GGA-PBEsol predicts that trigonal AlGa₅N₂P₄ (P3m1) (remark: without LO-TO splitting) has a maximum zone-center phonon frequency (no LO-TO splitting) of 616 cm-1. r²SCAN predicts that LiRuF6 (P312) (remark: without LO-TO splitting) has a maximum zone-center phonon frequency (no LO-TO splitting) of 655 cm-1. r²SCAN predicts that MgZn2WO6 (R3) (remark: without LO-TO splitting) has a maximum zone-center phonon frequency (no LO-TO splitting) of 828 cm-1. MACE-MPA-0 (machine-learned potential) gives W5Nb4 (C2/m) (remark: without LO-TO splitting) a maximum zone-center phonon frequency (no LO-TO splitting) of 245 cm-1. N12 gives tetragonal AsBi₂In₄P (I-4) (remark: without LO-TO splitting) a maximum zone-center phonon frequency (no LO-TO splitting) of 293 cm-1. r²SCAN predicts that triclinic FLaO₃Te (P-1) (uniaxially strained by +1% along [100]) (remark: without LO-TO splitting) has a maximum zone-center phonon frequency (no LO-TO splitting) of 788 cm-1. PET-OMAD-S (machine-learned potential) gives rhombohedral AlN₂Sc (R3m) (remark: without LO-TO splitting) a maximum zone-center phonon frequency (no LO-TO splitting) of 690 cm-1. GGA-PBEsol gives hexagonal Ag₃Ru (P-6m2) (remark: without LO-TO splitting) a maximum zone-center phonon frequency (no LO-TO splitting) of 201 cm-1. PET-OMat-S (machine-learned potential) gives SnSi3 (Pmmn) (-1.5% biaxial strain in the (010) plane) (remark: without LO-TO splitting) a maximum zone-center phonon frequency (no LO-TO splitting) of 492 cm-1. HSE gives AgCu5 (P4/mmm) (remark: without LO-TO splitting) a maximum zone-center phonon frequency (no LO-TO splitting) of 224 cm-1. HSE predicts that LaLiSTe (R-3m) (+0.75% biaxial strain in the (10-10) plane) (remark: without LO-TO splitting) has a maximum zone-center phonon frequency (no LO-TO splitting) of 309 cm-1. MACE-MPA-0 (machine-learned potential) predicts that Ti2TaWN4 (I4/mmm) (remark: without LO-TO splitting) has a maximum zone-center phonon frequency (no LO-TO splitting) of 573 cm-1.